Computed values

Rb2Sr2Ca5 [P4/nmm] by r2SCAN+rVV10 → density 1.77 g/cm³, energy above competing phases 60 meV/atom, cohesive energy 1.79 eV/atom, states at Fermi level 0.98 per eV per atom
NbPdTe5 [Pnma, no. 62] by r2SCAN+rVV10 → calculated band gap 0.00 eV
KNbTeO6 [P41, no. 76], (211)-oriented surface by r²SCAN (remark: may be polar) → surface energy 1.08 J/m²
NbAsS2 [P-3m1], (0001) surface by r²SCAN → surface energy 0.04 J/m²